Computed values

crystal; symmetry; method; result
Ir3Rh3La2B4; P2/m; r²SCAN; "elastic shear modulus 102 GPa; elastic modulus (E) 267 GPa; Poisson's ratio (μ) 0.30; ρ 12.1 g/cm3; inverse volume compressibility 222 GPa; universal elastic anisotropy (A_U) 1.2"
Zn4AuCu; C2/m; r²SCAN; compression modulus 122 GPa